First-principles data

PBEsol+DMFT gives InCrGaF6 [C2] a largest local d moment surviving at long times in the paramagnet of 3.941 μ_B and a maximum short-time (τ = 0) d-shell moment of 3.965 μ_B.
PBEsol+DMFT gives ZrNi2Ge [P63/mmc] a largest local d moment surviving at long times in the paramagnet of 0.067 μ_B, a maximum short-time (τ = 0) d-shell moment of 1.016 μ_B and a quasiparticle mass enhancement of 1.212.
PBEsol+DMFT predicts that CoPtNi5 [R3m] has a largest local d moment surviving at long times in the paramagnet of 1.307 μ_B, a maximum short-time (τ = 0) d-shell moment of 1.791 μ_B and a quasiparticle mass enhancement of 2.622.
PBEsol+DMFT predicts that MgTi2O4 [Fd-3m] has a largest local d moment surviving at long times in the paramagnet of 0.395 μ_B, a maximum short-time (τ = 0) d-shell moment of 1.347 μ_B and a quasiparticle mass enhancement of 1.729.